Calculated properties

## reaction Ti(C6H6)2* → Ti(cyclo[CCHCHCHCHCH])(C6H6)* + H* on Si-terminated C49-TiSi2(021) (axes a < c < b)
optB88-vdW//rev-vdW-DF2 results
remark: this method puts whole depositions too far uphill
surface reaction energy ΔE, each adsorbate in its own cell: -1.35 eV

## HCN* dissociation to CN* + H* at the (211) surface of iridium
RPBE//rev-vdW-DF2 results
remark: not checked against measurements
surface reaction energy ΔE, each adsorbate in its own cell: -0.12 eV

## amorphous Al2O3 surface bearing 7.2 OH groups per nm², reaction SiMe2(nOct)(NMe2) → SiMe2(nOct)* + NMe2* (SiMe2(nOct)(NMe2) = (dimethylamino)dimethyl(octyl)silane), supercell area of 2.22 nm²
r2SCAN+rVV10 results
remark: not checked against measurements; one patch of a glass that a learned potential made; other bonds change too; the slab has a lower form
final-state energy with products adsorbed, relative to reactants at infinite separation: -0.72 eV

## clean copper (111) surface, reaction [C5H4N]* + MoO2Cl2 → Cl* + [C5H4N]MoO2Cl* at a full inhibitor layer of pyridine (bound by pyridine → C5H4N* + ½ H2; 4.7 per nm²), supercell area of 1.48 nm²
optB88-vdW//r2SCAN+rVV10 results
remark: not checked against measurements
final-state energy with products adsorbed, relative to reactants at infinite separation: 0.36 eV